{"compound": "germanium(IV) oxide (GeO2)", "space_group": "Ama2, No. 40", "experiment": "GeO2 (amorphous): longitudinal speed of sound 3.61 km/s (290 K); GeO2 (rutile, P42/mnm): transverse speed of sound 4.902 km/s (293 K, Hill average of single-crystal elastic constants, ultrasonic pulse), Debye temperature 773.3 K (293 K, from elastic constants, Hill average of single-crystal elastic constants, ultrasonic pulse)", "method": "r2SCAN", "bulk over shear modulus": 1.48, "longitudinal sound speed [km/s]": 4.05, "transverse sound speed [km/s]": 2.42, "mean sound speed [km/s]": 2.67, "Debye temperature [K]": 314, "minimum lattice thermal conductivity [W/(m K)]": 0.77}
{"compound": "magnesium manganese(III) oxide (MgMn2O4)", "space_group": "Cc, No. 9", "method": "r2SCAN+U", "bulk over shear modulus": 2.56, "longitudinal sound speed [km/s]": 7.55, "transverse sound speed [km/s]": 3.83, "mean sound speed [km/s]": 4.29, "Debye temperature [K]": 579, "minimum lattice thermal conductivity [W/(m K)]": 1.7}